Calculated properties

H-terminated Si(100)-(2×1) (one H per dimer atom), O atom (in Cl2HMoO; bonded to Mo) of reacted MoO2Cl2 (split into Cl2HMoO (with H from the slab, on Si) and O (on Si)), surface concentration Γ = 0.85 nm⁻² by r2SCAN ΔSCF on r2SCAN+rVV10 geometries (remark: its lab check passed, but had no case like this; other products may be lower; less sure, as electrons probably drifted into a level that the hole pulls down) -> core-level O 1s binding energy (from the vacuum level of the adsorbate-free surface, calibrated to one measured line) 535.84 eV
hydroxylated α-Al2O3(0001) slab carrying 15.3 bridging OH groups per square nanometer of surface, surface O atom (bonded to H and 2 Al, and to Hf of the adsorbate; donating an H bond to O; level with the adsorbate-free surface's top heavy atom; one of 2 alike) beside the adsorbed product of the step O-H* + Hf(MeCp)2Me(OMe) → O-Hf(MeCp)2(OMe)* + CH4, surface concentration Γ = 0.73 nm⁻² by HSE06 ΔSCF on r2SCAN+rVV10 geometries (remark: its lab check passed, but had no case like this; the product may have lower forms) -> core-level O 1s binding energy (from the vacuum level of the adsorbate-free surface, calibrated to one measured line) 535.71 eV, core-level O 1s binding-energy shift (relative to the substrate's own line) 1.56 eV
amorphous SiO2 with 4.1 OH per nm², O atom (in C3H8ClOSi; bonded to H and Si; donating an H bond to O) of the adsorbed product of the step O-Si(nPr)Cl2* + H2O → O-Si(nPr)Cl(OH)* + HCl (earlier: Si(nPr)Cl3 binds at O-H and loses Cl as HCl), coverage 0.69 per nm² by PBEsol ΔSCF on r2SCAN+rVV10 geometries (remark: its lab check passed, but had no case like this; one small patch, and a learned potential made the glass; the surface is metastable, as it has a lower form; the product may have lower forms) -> core-level O 1s binding energy (from the vacuum level of the adsorbate-free surface, calibrated to one measured line) 538.13 eV, core-level O 1s binding-energy shift (relative to the substrate's own line) -0.03 eV
OH-terminated m-ZrO2(-111) (4.5 bridging OH nm⁻²), O atom (bonded to H and C, and to Zr of the surface; donating an H bond to O) of intact adsorbed HCOOH, surface concentration Γ = 0.75 nm⁻² by r2SCAN ΔSCF on r2SCAN+rVV10 geometries (remark: its lab check passed, but had no case like this; at best metastable, as a reacted form is lower; a bond of the surface opens) -> core-level O 1s binding energy (from the vacuum level of the adsorbate-free surface, calibrated to one measured line) 537.29 eV, core-level O 1s binding-energy shift (relative to the substrate's own line) 2.63 eV, initial-state part of the O 1s shift (relative to the substrate's own line) 1.17 eV, final-state (screening) part of the O 1s shift (relative to the substrate's own line) 1.46 eV
a-HfO2 with OH coverage of 6.7 nm⁻², surface O atom (bonded to H and Hf, and to Zr of the adsorbate; level with the adsorbate-free surface's top heavy atom; one of 2 alike) beside reacted Zr(NMe2)4 (turned into C8H25N4Zr (with H from the slab, on Hf and O)), surface concentration Γ = 0.84 nm⁻² by HSE06 ΔSCF on r2SCAN+rVV10 geometries (remark: its lab check passed, but had no case like this; one small patch, and a learned potential made the glass; other products may be lower) -> core-level O 1s binding energy (from the vacuum level of the adsorbate-free surface, calibrated to one measured line) 536.29 eV, core-level O 1s binding-energy shift (relative to the substrate's own line) 1.94 eV
NH2/NH-terminated β-Si3N4(0001) with 6.0 NH2 nm⁻² and 6.0 NH nm⁻², O atom (in C4H10AlO; bonded to C and Al; accepting 3 H bonds from N) of the adsorbed product of the step N-H* + AlMe2(OiPr) → N-AlMe(OiPr)* + CH4, surface concentration Γ = 0.67 nm⁻² by r2SCAN ΔSCF on r2SCAN+rVV10 geometries (remark: its lab check passed, but had no case like this; the product may have lower forms) -> core-level O 1s binding energy (from the vacuum level of the adsorbate-free surface, calibrated to one measured line) 534.76 eV
bare amorphous InGaZnO4, surface O atom (bonded to Ga, Zn and In, and to Al of the adsorbate; 1.7 Å below the adsorbate-free surface's top heavy atom) beside intact adsorbed AlCl3, coverage 0.86 per nm² by HSE06 ΔSCF on r2SCAN+rVV10 geometries (remark: its lab check passed, but had no case like this; one small patch, and a learned potential made the glass) -> core-level O 1s binding energy (from the vacuum level of the adsorbate-free surface, calibrated to one measured line) 536.86 eV, core-level O 1s binding-energy shift (relative to the substrate's own line) 0.82 eV
bare Ru(0001) surface, O atom (bonded to Ru, and to 3 Ru of the surface) of intact adsorbed RuO4, surface concentration Γ = 0.99 nm⁻² by RPBE ΔSCF on r2SCAN+rVV10 geometries (remark: its lab check passed, but had no case like this; partly dissociated, with a bond stretched by over 18%; at best metastable, as a reacted form is lower) -> core-level O 1s binding energy (from the Fermi level, calibrated to one measured line) 530.49 eV
TiN(111), with a full layer of O in the places of the next N, and H on one O in three, surface O atom (bonded to H, and to C of the adsorbate; donating an H bond to O; 2.0 Å above the adsorbate-free surface's top heavy atom) beside reacted butanal (turned into C4H9O2 (with OH from the slab, on Ti)), coverage 1.08 per nm² by RPBE ΔSCF on r2SCAN+rVV10 geometries (remark: its lab check passed, but had no case like this; an idealized termination; other products may be lower; the hole is probably overscreened in this small cell) -> core-level O 1s binding energy (from the Fermi level, calibrated to one measured line) 532.95 eV
metal–insulator–metal stack of o-Hf0.5Zr0.5O2 and two W(001) contacts, enriched in oxygen by 6.0 atoms per nm², O atom (bonded to 1 W at 2.02 Å and 2 Hf at 2.11 to 2.32 Å; 1.7 Å into the orthorhombic Hf0.5Zr0.5O2 from the electrode's outer plane that the polarization points away from) in a stack by LAK ΔSCF on r2SCAN geometries (remark: atoms' shifts narrowly missed their lab check; one small model of the interface; the stack has a lower, rebuilt form; the oxide's binding energies are probably too high) -> core-level O 1s binding energy (from the Fermi level, calibrated to one measured line) 529.97 eV
Si0.5Ge0.5(100)-(2×1), with one H on each dimer atom, O atom (in CO; bonded to C) of reacted CO (inserted into a surface Ge-Si bond), coverage 0.82 per nm² by r2SCAN ΔSCF on r2SCAN+rVV10 geometries (remark: one random arrangement of the alloy; other products may be lower; less sure, as electrons probably drifted into a level that the hole pulls down) -> core-level O 1s binding energy (from the vacuum level of the adsorbate-free surface, calibrated to one measured line) 535.61 eV
bare Cu(111), O atom (in O3Ru; bonded to Ru, and to 3 Cu of the surface; one of 2 alike) of the adsorbed product of the step RuO4 → RuO3* + O*, coverage 1.14 per nm² by RPBE ΔSCF on r2SCAN+rVV10 geometries (remark: its lab check passed, but had no case like this; the product may have lower forms) -> core-level O 1s binding energy (from the Fermi level, calibrated to one measured line) 529.85 eV